Simulation summary

When the band of the N-H stretch of weakly hydrogen-bonded NH bonded to two Si (mixed with the antisymmetric N-H stretch of NH2 bonded to Hf and Si; one mode per cell) at the reacting site after the step N-H* + Hf(NEtMe)4 → N-Hf(NEtMe)3* + HNEtMe on β-Si₃N₄(0001) with NH₂ and NH coverages of 6.0 and 6.0 nm⁻² (lateral cell size 1.5 nm²) is calculated with rev-vdW-DF2 (remark: such values missed their lab check in r2SCAN+rVV10; the product may have lower forms), the vibrational frequency in the harmonic approximation is 3409 cm^-1.

When a C atom (in a molecule with no bond to the surface; bonded to 2 H and 2 C; C-C 1.49 to 1.52 Å) of intact adsorbed butanal on (101) surface of α-cristobalite SiO₂ with a single-silanol density of 4.9 nm⁻² (θ = 0.61 nm⁻²) is calculated with PBEsol ΔSCF on r2SCAN+rVV10 geometries (remark: not checked against measurements; at best metastable, as a reacted form is lower), the core-level C 1s binding-energy shift (relative to C bonded to 2 H and 2 C in gaseous butanal, 1.50 and 1.52 Å from its heavy neighbours) is 0.07 eV.

When polar orthorhombic Hf₀.₅Zr₀.₅O₂ (space group 29) with cation-site Bi at 12.5% and compensating O vacancies on 3.12% of the O sublattice (unstressed, one Hf₁₄Zr₁₄Bi₄O₆₂ SQS, uniform polarization inversion, polar → tetragonal → reversed polar) is calculated with DFT-LDA (remark: not checked against measurements), the energy barrier to polarisation reversal, ΔEb is 44.1 meV per formula unit, the reaction energy of polarization switching, E_final − E_initial, without dopant rearrangement is 28.3 meV per formula unit and the spontaneous polarization Ps (half the switched charge along c) is 43.0 μC cm⁻².

When tetragonal (P42/nmc) ZrO2 with Gd on 6.25% of the cation sites and compensating vacancies on 1.56% of the O sites (clamped to the polar phase's (111) plane at 0% biaxial strain, in its own lowest orientation, one quasi-random Zr30Gd2O63 cell) is calculated with r2SCAN+rVV10, the crystal density is 6.208 g/cc and the effective polar phonon wavenumber is 224 cm^-1.

When the vapor-phase oxidative addition (OA) step CuCl + N₂H₄ → Cu(NH₂)₂Cl is calculated with PBE0-D3(BJ)//ωB97X-D3(BJ) (remark: the same calculation in ωB97M-V missed its lab check on activation energies; spin-contaminated), the singlet TS enthalpy relative to isolated reactants (T = 298 K) is -3.3 kJ mol⁻¹.

When a self-supporting film (orientation (110), thickness 3.05 nm) of metallic silver (Ag) (Fm3̄m, #225) (21 monolayers) is calculated with PBEsol + non-self-consistent spin-orbit coupling on rescaled r2SCAN geometries, the density of states at the Fermi level is 0.289 states/(eV atom).

We ran hybrid DFT (HSE06) on Sn on the Al site in aluminium nitride (AlN) (net magnetization 0 μB (q = +1), 1 μB (q = 0)) (remark: one charge is never the lowest (negative U); such energies were too low in their lab check) and found that its vertical photoionization energy for electron emission from charge state 0 is 2.07 eV, its Eem for hole capture at q = 0 (vertical, if radiative) is 3.52 eV and its vertical photoionisation energy for hole release from charge state +1 is 5.55 eV.

When the wet-etch reaction in which H₃PO₄ in water breaks the Si-Si bond of silicon modeled as a Si(SiH₃)₂(OH)-SiH₃ cluster (adduct-free direct pathway, 1 M etchant, 3 added explicit waters) is calculated with LC-ωPBE-D3(BJ)/SMD//B3LYP-D4 (remark: this method missed its lab check), the Gibbs energy change ΔG for forming the prereaction complex from the separated reactants at 25 °C is 19.1 kJ mol⁻¹, the Gibbs energy of the transition state relative to the separated reactants (Si-O forms, Si-Si breaks and H transfer, 25 °C) is 135.1 kJ/mol and the relative free energy of the product complex (PC) at 25 °C, with the sum of the isolated reactants set to zero is -67.8 kJ mol⁻¹.

When Co in solid solution in molybdenum hemicarbide (Mo₂C) (Pbcn, #60) (chemical potentials bounded by the elemental phases or spontaneous vacancy formation, competing compounds not considered) is calculated with optB86b-vdW on r2SCAN geometries (remark: the same calculation in r2SCAN missed its lab check; this route is in doubt), the equilibrium Ea for Mo-vacancy-assisted diffusion from the ground-state site, Mo-rich is 4.91 eV and the equilibrium activation energy for diffusion by the Mo vacancy mechanism, relative to its most stable site (C-rich limit) is 4.63 eV.

We ran DFT (r2SCAN) on polar orthorhombic (Pca21) Hf0.5Zr0.5O2 with Al on 6.25% of the cation sites, compensating vacancies on 1.56% of the O sites and uncompensated vacancies on 3.12% of the O sites (stress-free, one quasi-random Hf15Zr15Al2O61 cell, single domain, axis 1 the long one and 3 along the polarization as counted from fluorite) (remark: not checked against measurements) and found that its elastic tensor component C44 is 70 GPa, its elastic tensor component C55 is 50 GPa and its elastic tensor component C66 is 101 GPa.

When a single Mo adatom on two layers of pseudomorphic Ir on Rh(111) is calculated with DFT (PBEsol) (remark: the added element's arrangement is assumed), the nearest-neighbor Ir distance at the lowest-energy site is 2.35 Å, the adsorption height at the most stable site, measured from the clean surface's topmost atom is 1.80 Å, the Bader partial charge at the energetically preferred site is 0.76 e, the abs(μ_spin) on the adatom (Hirshfeld, lowest site) is 0.00 μ_B and the E(hcp) − E(fcc) is -0.202 eV.

When an O atom (in C9H9O3Ru; bonded to C; one of 3 alike) of the adsorbed product of the step Ru(dmbd)(CO)3 → C9H9O3Ru* + H* (Ru(dmbd)(CO)3 dissociates at a C-H bond of one of the diene's methyls; dmbd = 2,3-dimethylbutadiene) on clean Ru(0001) (θ = 0.99 nm⁻²) is calculated with r2SCAN ΔSCF on r2SCAN+rVV10 geometries (remark: not checked against measurements; the product may have lower forms), the initial-state part of the O 1s shift (relative to O bonded to C in gaseous Ru(dmbd)(CO)3, after adding the adsorbate-free surface's work function) is 1.20 eV.

When N on O's site next to Si on Ga's site in InGaZnO4 (P2/m) (Ga and Zn ordered in rows, charge 0, on the O site with 2 Ga at 1.90 Å and 2 Zn at 1.99 to 2.34 Å, atom: Si with 3 O at 1.66 to 1.69 Å and 1 N at 1.70 Å, part of the defect) is calculated with PBEsol ΔSCF on r2SCAN geometries (remark: such values missed their lab check; the frozen core may make Si's shifts 10 to 20% too large), the Si 2p core-level binding energy shift relative to substitutional Si on the Ga site in charge state +1 is -0.89 eV.

When the reaction MoCl5 → MoCl4* + Cl* at a full inhibitor layer of butylphosphonic acid (bound by BuPO3H2 + OH* → PC4H10O3* + H2O; 5.4 per nm²), less one molecule per cell, on OH-terminated amorphous Al₂O₃ (7.2 OH nm⁻²) (1.11 nm² supercell, gas pressure 10 Pa) is calculated with transition-state theory on r2SCAN+rVV10 (remark: not checked against measurements; an unconfirmed saddle; one patch of a glass that a learned potential made; the reference layer relaxed to a lower form; the slab has a lower form; with estimated vibrations), the log10(ν / s⁻¹) of the reaction out of the adsorbed state at 400 °C is 13.2 and the base-10 logarithm of the unimolecular rate constant from the adsorbed state in s⁻¹ at 400 °C is -2.8.

When the aqueous cleavage of the Si-O bond of Si(OSiH3)3-OH (a cluster model of SiO2) by water (3 further explicit waters, in pure water, associative path) is calculated with LC-ωPBE-D3(BJ)/SMD//B3LYP-D4 (remark: this method missed its lab check; in ωB97M-V/SMD it lies below a neighboring minimum, so is no barrier from that side), the relative Gibbs energy of TS1 (Si-O formation, 25 °C, separated reactants taken as zero) is 61.1 kJ mol⁻¹, the TS2 free energy referenced to the free reactants (H-transfer step, T = 25 °C) is 75.2 kJ mol⁻¹, the G_rel of the 3rd TS (H transfer, T = 25 °C, zero at separated reactants) is 73.6 kJ mol⁻¹ and the Gibbs free energy of the fourth transition state (Si-O bond cleavage) relative to the separated reactants at 25 °C is 52.2 kJ mol⁻¹.

We ran HSE06 + Boltzmann transport with a constant mean free path on alpha-NbPd₃ (geometry optimized at the r²SCAN level) (remark: the same calculation in r2SCAN missed its lab check) and found that its low-field ordinary Hall constant at 295 K for a field applied along the a direction (positive if hole-like) is 1.83 ×10⁻¹⁰ m³/C, its initial slope dρ_H/dB of the ordinary Hall resistivity at 295 K for B ∥ c (negative if electron-like) is 1.60 ×10⁻¹⁰ m³/C and its directional mean of the ordinary Hall coefficient for ωcτ ≪ 1 at 295 K (RH < 0 for electrons) is 1.75 ×10⁻¹⁰ m³/C.